Computed values

## SnGeSi₂O₈ in Immm
vdW-DF results
energy of mixing from GeSiO4 and SnSiO4 in the Cmmm structure: 21.46 meV/atom